DFT results

| compound | space group | case | method | remark | result |
|---|---|---|---|---|---|
| intermetallic CdSn | Pm-3m | - | GGA-PBEsol | - | electronic density of states near the Fermi level (within about 0.2 eV) 0.466 states/eV per atom; average Fermi velocity 12.54 10⁵ m/s; stiffness matrix element C11 47.03 GPa; stiffness matrix element C12 59.15 GPa; stiffness matrix element C44 7.23 GPa |
| cubic Al3Ti | - | - | HSE12s | - | electronic density of states near the Fermi level (within about 0.2 eV) 0.494 states/eV per atom; average Fermi velocity 5.860 10⁵ m/s |
| intermetallic TaRu3 | Pm-3m | - | BLYP | - | electronic density of states near the Fermi level (within about 0.2 eV) 1.214 states/eV per atom; average Fermi velocity 4.577 10⁵ m/s |
| intermetallic Zr3Cd | Pm-3m | - | HSE | doubtful: the k-mesh, or the interpolation on it, may be too coarse | electronic density of states near the Fermi level (within about 0.2 eV) 0.880 states/eV per atom; average Fermi velocity 2.823 10⁵ m/s |
| Mo3HfC2N2 | P3m1 | - | DFT-LDA | - | electronic density of states near the Fermi level (within about 0.2 eV) 0.351 states/eV per atom |
| MgCu4Al | F-43m | on the lattice of MgCu4In | GGA-PBEsol | - | electronic density of states near the Fermi level (within about 0.2 eV) 0.475 states/eV per atom |
| intermetallic Nb3MoRu2 | Cmmm | (001) in-plane biaxial strain of +1.5%, no out-of-plane cell relaxation | GGA-PBEsol | - | electronic density of states near the Fermi level (within about 0.2 eV) 0.793 states/eV per atom; elastic strain energy 12.10 meV atom⁻¹; direction-averaged in-plane stress σ_ip (positive for tension) 7.907 GPa |
| Zr2Ti3VO2 | Imm2 | -3.6% uniaxial strain along [010] | r²SCAN | - | electronic density of states near the Fermi level (within about 0.2 eV) 0.579 states/eV per atom; elastic strain energy 14.71 meV atom⁻¹; σ_uniaxial (tensile > 0) -9.047 GPa |
| ordered HgS0.75Se0.25 | I4/mmm | - | DFT-LDA | - | electronic density of states near the Fermi level (within about 0.2 eV) 0.487 states/eV per atom |
| Sc2Si3Ge | R-3m | on the lattice of Sc2Al3Ge | r²SCAN+SOC | doubtful | electronic density of states near the Fermi level (within about 0.2 eV) 0.869 states/eV per atom |
| intermetallic Sc2CdIn | Fm-3m | - | AM05 | - | electronic density of states near the Fermi level (within about 0.2 eV) 0.901 states/eV per atom; average Fermi velocity 2.365 10⁵ m/s |
| ordered Mo1.5W0.5N | Pmm2 | uniaxially strained by -1% along [001] | r²SCAN | - | electronic density of states near the Fermi level (within about 0.2 eV) 0.349 states/eV per atom; elastic strain energy 1.892 meV atom⁻¹; σ_uniaxial (tensile > 0) -5.031 GPa |
| zirconium nickel silicide Zr4NiSi | I422 | - | WC | - | electronic density of states near the Fermi level (within about 0.2 eV) 1.148 states/eV per atom |
| intermetallic Mg2ScPd3 | P4/mmm | uniaxially strained by +1.5% along [110] | sX-LDA | - | electronic density of states near the Fermi level (within about 0.2 eV) 0.383 states/eV per atom |
| intermetallic Ir3InAl2 | P4/mmm | - | HSE | - | electronic density of states near the Fermi level (within about 0.2 eV) 0.204 states/eV per atom |
| AlIn4As3Sb2 | R3m | (0001) in-plane biaxial strain of +0.75% | r²SCAN | - | electronic density of states near the Fermi level (within about 0.2 eV) 0.031 states/eV per atom; elastic strain energy 1.139 meV atom⁻¹; direction-averaged in-plane stress σ_ip (positive for tension) 0.801 GPa |
| rubidium sodium indium silicide RbNaIn2Si2 | P4mm | - | HSEsol | - | electronic density of states near the Fermi level (within about 0.2 eV) 0.121 states/eV per atom |
| intermetallic Sc3Zr | P-6m2 | - | HISS+SOC | - | electronic density of states near the Fermi level (within about 0.2 eV) 1.390 states/eV per atom; average Fermi velocity 2.214 10⁵ m/s |
| La3In2 | Immm | -3.6% biaxial strain in the (010) plane, other dimensions held | HSE | - | electronic density of states near the Fermi level (within about 0.2 eV) 0.577 states/eV per atom; elastic strain energy 27.07 meV atom⁻¹; direction-averaged in-plane stress σ_ip (positive for tension) -4.045 GPa |
| silver indium antimonide AgIn4Sb | C2/m | - | HSE | - | electronic density of states near the Fermi level (within about 0.2 eV) 0.383 states/eV per atom |
| manganese silicide MnSi4 | Im-3m | using the MnGe4 cell parameters | DFT-LDA | - | electronic density of states near the Fermi level (within about 0.2 eV) 0.624 states/eV per atom; spin polarisation near the Fermi level 14.97 %; highest spin magnetic moment among all atomic sites 2.301 μB |
| intermetallic MgSn | P-6m2 | using the InSn cell parameters | PBEsol+D3(BJ) | - | electronic density of states near the Fermi level (within about 0.2 eV) 0.467 states/eV per atom |
| intermetallic TaCuZn2 | P4mm | - | r²SCAN | - | electronic density of states near the Fermi level (within about 0.2 eV) 0.382 states/eV per atom; average Fermi velocity 6.846 10⁵ m/s; Drude plasma energy ħω_p averaged over directions 6.196 eV; ω_p (basal plane) 6.702 eV; intraband plasma energy for polarisation parallel to the c axis 5.033 eV; directionally averaged resistivity–mean free path product 9.950 10⁻¹⁶ Ω m² |
| intermetallic BaIn2Ga2 | I4/mmm | (110) in-plane biaxial strain of +3.6%, no out-of-plane cell relaxation | r²SCAN | - | electronic density of states near the Fermi level (within about 0.2 eV) 0.264 states/eV per atom; elastic strain energy 21.24 meV atom⁻¹; direction-averaged in-plane stress σ_ip (positive for tension) 3.288 GPa |
| intermetallic RuRhPtAl3 | Amm2 | (001) in-plane biaxial strain of +3% | r²SCAN+SOC | - | electronic density of states near the Fermi level (within about 0.2 eV) 0.225 states/eV per atom |
| intermetallic MgAgCu2 | P4/mmm | using the MgRhCu2 cell parameters | SCAN | - | electronic density of states near the Fermi level (within about 0.2 eV) 0.278 states/eV per atom; average Fermi velocity 10.50 10⁵ m/s |
| famatinite Cu3SbS4 | - | (100) in-plane biaxial strain of +1.6% | r²SCAN | - | electronic density of states near the Fermi level (within about 0.2 eV) 0.158 states/eV per atom; elastic strain energy 2.506 meV atom⁻¹; direction-averaged in-plane stress σ_ip (positive for tension) 1.282 GPa |
| MgLa2YN | P4/mmm | - | AM05 | - | electronic density of states near the Fermi level (within about 0.2 eV) 1.144 states/eV per atom |
| NbRh | P4/mmm | +1.6% biaxial strain in the (100) plane, other dimensions held | DFT-LDA | - | electronic density of states near the Fermi level (within about 0.2 eV) 0.833 states/eV per atom; average Fermi velocity 6.063 10⁵ m/s; elastic strain energy 14.48 meV atom⁻¹; direction-averaged in-plane stress σ_ip (positive for tension) 9.231 GPa |
| barium tungsten fluoride BaWF6 | Fm-3m | uniaxially strained by +1% along [001] | r²SCAN | doubtful: the average over energy may be far from the value at the Fermi level itself, and can even change the other way | electronic density of states near the Fermi level (within about 0.2 eV) 1.969 states/eV per atom |
| intermetallic AuCuCoSn | P3m1 | P = 10 GPa | DFT-LDA | - | electronic density of states near the Fermi level (within about 0.2 eV) 0.589 states/eV per atom; average Fermi velocity 3.778 10⁵ m/s |
| Zr4AgZn3 | P4/mmm | - | HSE | - | electronic density of states near the Fermi level (within about 0.2 eV) 0.446 states/eV per atom |